Calculated properties

Calculations on LaCu$_{5}$Ag in Pnma with r2SCAN yield a ρλ along the worst axis of 23.2 ×10⁻¹⁶ Ω m².
With r2SCAN, we obtain for Fe3AsN in I4/mcm a ρλ along the worst axis of 47.6 ×10⁻¹⁶ Ω m².